1. hydroxyl-covered m-HfO2(-111) with terminal OH at 2.3/nm², bridging OH at 2.3/nm² and H2O at 2.3/nm², Hf atom (in C6H19HfN3; bonded to 3 N, and to 3 O of the surface) of reacted Hf(NMe2)4 (split into C6H19HfN3 (with H from the slab, on Hf and O) and C2H7N (with H from the slab, with no bond to the surface)), coverage = 0.76/nm2: PBEsol ΔSCF on r2SCAN+rVV10 geometries (remark: not checked against measurements; other products may be lower; less sure for a transition metal in a compound) Hf 4f7/2 BE shift vs. Hf coordinated by 4 N in a free TDMAH molecule 0.50 eV